{"compound": "tetragonal Mn2Ta2CSi2", "space_group": "I4/mmm, No. 139", "method": "PET-OMat-S (machine-learned potential)", "Voigt–Reuss–Hill shear modulus [GPa]": 104.5, "isotropic Young's modulus in the Voigt–Reuss–Hill (VRH) scheme [GPa]": 268.4, "elastic constant C11 [GPa]": 354.2, "elastic constant C12 [GPa]": 140.3, "elastic constant C13 [GPa]": 109.6, "elastic constant C33 [GPa]": 439.4}